DFT results

| Formula | Case | Functional | Remark | Result |
|---|---|---|---|---|
| substrate-free HfO2 film 6 cation layers thick, cut parallel to the (001) plane of the tetragonal P42/nmc crystal | clean (2×1) slab, indexed to a 3.6 Å × 3.6 Å × 5.2 Å cell | HSE06 on r²SCAN+rVV10 geometries | this method missed its lab check; it may have no barrier to the lower form; only metastable; the k-mesh can miss a band edge | depth of the bulk valence band maximum below the average of the two surface vacuum levels 9.03 eV |
| free-standing (110) slab of polar orthorhombic (Pca21) ZrO2 with 8 cation layers | polarization along c, H2O adsorbed on both sides, 4 per side per 37 Å² surface cell | one-shot HSE06 on r²SCAN+rVV10 orbitals and geometries | not checked against measurements; some molecules are loosely bound and turn easily; sensitive to the arrangement of H; the k-mesh can miss a band edge | VBM depth below the mean vacuum level of the two faces 7.61 eV; average electron affinity (EA) of the top and bottom surfaces 1.85 eV; calculated band gap (counting any surface states) 5.75 eV |
| freestanding Hf0.5Zr0.5O2 membrane with (010) faces and 6 cation layers, derived from the monoclinic P21/c polymorph | Hf planes alternating with Zr planes, H2O coverage: 2 per 27 Å² cell on each face | r²SCAN+rVV10 | the same calculation in HSE06 missed its lab check; sensitive to the arrangement of H; the k-mesh can miss a band edge | depth of the bulk valence band maximum below the average of the two surface vacuum levels 6.00 eV |